initially bare W(110), then modified (added H: 4.7 per nm²), recoil ejection of W from the surface, kick along the outward normal to the W atom, which has 10 W-W and 2 W-H bonds to the surface and lies 1.11 Å below the highest atom, 0.85 nm² cell at 0 K by r2SCAN molecular dynamics (remark: not checked against measurements; the free atom's calculated spin isn't the real one's) -> outward kinetic energy left to the W once it has escaped (estimated after a recoil of 11.54 eV) 0.33 eV, outward kinetic energy left to the W once it has escaped (estimated after a recoil of 14.71 eV) 3.82 eV